Simulation summary

crystal, symmetry, method, heat of formation [eV/atom]
Tb2PtGa4Si2, I4/mmm, r2SCAN, -0.65